Simulation summary

wurtzite AlN (P63mc), C on N's site next to Si on Al's site, charge +1, spin 1/2, about Cs symmetry, nucleus: Al with 4 N at 1.88 to 1.93 Å, 4.81 Å from the atom with the most spin; HSE (remark: the isotropic part lacks core polarization); isotropic ²⁷Al hyperfine coupling a: 3.32 MHz; axial ²⁷Al hyperfine coupling b (A∥ = a + 2b): 1.55 MHz
alpha-Al2O3 (R-3c), Mo on Al's site, charge -1, spin 1, about C3 symmetry, nucleus: Al with 6 O at 1.80 to 1.99 Å, 3.49 Å from the atom with the most spin, mean of 3 alike; r2SCAN on HSE06 geometries (remark: the isotropic part lacks core polarization); isotropic ²⁷Al hyperfine coupling a: 9.11 MHz; axial ²⁷Al hyperfine coupling b (A∥ = a + 2b): 0.75 MHz